DFT results

According to DFT-r2SCAN, Zn+Zr co-substituted AlN in the zinc blende structure (cation site fractions: Zn 8.33%, Zr 8.33%) (cell and ions relaxed to zero stress, single Al40Zn4Zr4N48 SQS cell) (remark: not checked against measurements) has a lattice parameter a of 4.440 Å.
At the r2SCAN+rVV10 level, cation-anion co-doped bulk Al0.67Sc0.33N in the graphite-like hexagonal phase (sheets held planar, Mg replacing 8.33% of cations and O replacing 8.33% of anions) (cell and ions relaxed to zero stress, single Al28Sc16Mg4N44O4 SQS cell) (remark: not checked against measurements) shows a lattice parameter a of 3.441 Å and a lattice constant c of 4.307 Å.
At the DFT (LDA) level, Sc-doped polar orthorhombic (Pca2_1) HfO2 with Sc on 6.25% of cation sites, compensating vacancies on 1.56% and uncompensated vacancies on 3.12% of the O sites (cell and ions relaxed to zero stress, single Hf30Sc2O61 SQS cell) (remark: not checked against measurements) shows a lattice parameter a of 5.173 Å, a cell length b of 4.971 Å and a lattice constant c of 4.992 Å.
According to DFT (LDA), anatase TiO2 with 2 Al for Ti and 2 Ta for Ti in 8 formula units (lowest arrangement found, stress-free, space group C222, the ideal anatase cell's axes a ≤ b) (remark: not checked against measurements) has a lattice parameter a of 3.736 Å, a unit-cell dimension b of 3.736 Å, a lattice parameter c of 9.561 Å and a volume per formula unit of 33.36 Å3.
According to DFT (LDA), lanthanum- and tantalum-doped TiO2 anatase (1 La and 1 Ta in place of titanium in 8 formula units) (stress-free P1 structure, lowest-energy arrangement identified, parent anatase axes, a ≤ b) (remark: not checked against measurements) has a lattice parameter a of 3.735 Å, a unit-cell dimension b of 3.765 Å, a lattice parameter c of 10.394 Å, a volume per formula unit of 36.53 Å3 and a greatest deviation of any interaxial angle from 90° of 1.4 degrees.
According to DFT (LDA), anatase TiO2 with 1 Y for Ti and 1 V for Ti in 8 formula units (lowest arrangement found, stress-free, space group Cmm2, the ideal anatase cell's axes a ≤ b) (remark: not checked against measurements; functionals give different space groups) has a lattice parameter a of 3.668 Å, a unit-cell dimension b of 3.789 Å, a lattice parameter c of 10.130 Å and a volume per formula unit of 35.20 Å3.
According to DFT (LDA), rock salt GaN with In on 25% of the cation sites (stress-free, one quasi-random Ga36In12N48 cell) (remark: not checked against measurements) has a lattice parameter a of 4.352 Å.
According to DFT-PBEsol, ZrO2 (polar orthorhombic, Pca2_1) co-doped with Al on 3.12% and Y on 3.12% of cation sites, with charge-compensating vacancies on 1.56% of the O sublattice (cell and ions relaxed to zero stress, single Zr30AlYO63 SQS cell) (remark: not checked against measurements) has a lattice parameter a of 5.260 Å, a cell length b of 5.059 Å and a lattice constant c of 5.088 Å.
At the DFT (LDA) level, GaN (wurtzite), Sc content 33.3% of cation sites ((0001) film, 0% epitaxial strain, one Ga32Sc16N48 SQS supercell) (remark: not checked against measurements) shows a lattice parameter a of 3.270 Å and a lattice constant c of 5.141 Å.
At the r2SCAN+rVV10 level, neodymium- and tantalum-doped TiO2 anatase (1 Nd and 1 Ta in place of titanium in 8 formula units) (stress-free P1 structure, lowest-energy arrangement identified, parent anatase axes, a ≤ b) (remark: not checked against measurements) shows a lattice parameter a of 3.768 Å, a unit-cell dimension b of 3.810 Å, a lattice parameter c of 10.397 Å, a volume per formula unit of 37.30 Å3 and a greatest deviation of any interaxial angle from 90° of 1.4 degrees.
According to DFT-r2SCAN, titanium-doped ZrO2 in the polar Pca2_1 phase, Ti on 12.5% of cation sites ((001) film, -2% epitaxial strain, one Zr28Ti4O64 SQS supercell) (remark: not checked against measurements) has a lattice parameter a of 5.189 Å, a cell length b of 4.929 Å and a lattice constant c of 5.121 Å.
At the r2SCAN+rVV10 level, AlN constrained to the flat-layered hexagonal structure with Sc (50% of total cations) progressively filling consecutive cation layers stacked along [0001] (fully relaxed Al24Sc24N48 supercell) shows a lattice parameter a of 3.555 Å and a lattice constant c of 4.240 Å.
At the DFT (LDA) level, wurtzite GaN with Gd on 50% of the cation sites (stress-free, one quasi-random Ga24Gd24N48 cell) (remark: not checked against measurements) shows a lattice parameter a of 3.545 Å and a lattice constant c of 5.226 Å.
At the DFT-r2SCAN level, wz-AlN:Zn,Si with 8.33% Zn and 8.33% Si as percentages of all cation sites ((0001) film, 0% epitaxial strain, one Al40Zn4Si4N48 SQS supercell) (remark: not checked against measurements) shows a lattice parameter a of 3.105 Å and a lattice constant c of 4.995 Å.
According to DFT-PBEsol, AlN (wurtzite), In content 41.7% of cation sites (cell and ions relaxed to zero stress, single Al28In20N48 SQS cell) (remark: not checked against measurements) has a lattice parameter a of 3.281 Å and a lattice constant c of 5.299 Å.
At the r2SCAN+rVV10 level, TiO2 (anatase) ((100) film at -1% biaxial strain, space group Imma, the ideal anatase cell's axes) (remark: not checked against measurements) shows a lattice parameter a of 3.806 Å, a unit-cell dimension b of 3.737 Å, a lattice parameter c of 9.433 Å and a volume per formula unit of 33.54 Å3.